Calculated properties

| Crystal | Symmetry | Functional | Remark | E_mix (ref. CdZnS2 and MgZnS2, both I-42d) [meV per atom] |
|---|---|---|---|---|
| tetragonal ordered Mg0.25Cd0.25Zn0.5S | I-4 | N12-SX | doubtful: it includes the strain energy of another functional's geometry | -0.108 |